clean NiSi(010) surface (indexed in Pnma with b as the shortest axis), surface Ni atom (bonded to 6 Si, and to Ti of the adsorbate; 1.2 Å below the adsorbate-free surface's top heavy atom; one of 2 alike) beside reacted TiCl4 (split into Cl3Ti (on Ni and Si) and Cl (on Si)), coverage 0.89 per nm²
functional: RPBE ΔSCF on r²SCAN+rVV10 geometries
remark: its lab check passed, but had no case like this; the thin slab distorts; the surface is metastable, as it has a lower form; other products may be lower
core-level Ni 2p3/2 binding-energy shift (relative to the substrate's own line): -0.49 eV

uncovered (111) face of nickel, surface Ni atom (bonded to 12 Ni; 2.0 Å below the surface's top heavy atom; one of 16 alike)
functional: PBEsol ΔSCF on r²SCAN+rVV10 geometries
remark: about the mean of a spin-split line
core-level Ni 2p3/2 binding-energy shift (relative to the substrate's own line): -0.05 eV